HSE06//r2SCAN+rVV10 predicts that the removal of one surface atom as SiCl(g) on Cl/Si(111), coverage 2.6 Cl nm⁻², adsorbed on the clean 2×2 adatom/rest-atom reconstruction (1.53 nm² cell) (remark: not checked against measurements; a rebuilt layer, which a real surface needn't reach; an upper bound) has a removal energy (at the easiest site found, with any ligands taken from the surface) of 4.53 eV.
r2SCAN+rVV10 predicts that the removal of one surface atom as SrF2(g) on rearranged form of hydroxylated tetragonal SrTiO3(001), SrO-ended, with OH that bridge two Sr and lattice OH, after adsorbing 5.0 HF per nm² (1.21 nm² cell) (remark: not checked against measurements; a rebuilt layer, which a real surface needn't reach; an upper bound) has a removal energy (at the easiest site found, with any ligands taken from the surface) of 4.83 eV.